methylated a-SiO2 slab modeling SiOCH, bearing 2.8 Si-CH3 groups and 1.4 OH groups per nm², reaction C4H10O3P* + H2 → BuPO3H2 + H* at a full inhibitor layer of butylphosphonic acid (bound by BuPO3H2 + OH* → PC4H10O3* + H2O; 0.7 per nm²), 1.45 nm² cell, gas at 10 Pa; transition-state theory on optB88-vdW//r²SCAN+rVV10 (remark: r2SCAN+rVV10 missed its lab check on layers' densities and losses; one patch of a glass that a learned potential made; the slab may have a lower form); Arrhenius activation energy of the reaction from the adsorbed state at 250 °C 1.77 eV; decadic logarithm of the rate coefficient in s⁻¹ for reaction out of the adsorbed state at 250 °C -6.7; lg(k_rev/s⁻¹), T = 250 °C 6.3; −kB d ln k_des/d(1/T) of the gaseous product at 250 °C 0.66 eV; log10 of the rate coefficient for desorption of the gaseous product in s⁻¹ at 250 °C 11.8; log10 of the reaction probability at 250 °C -19.5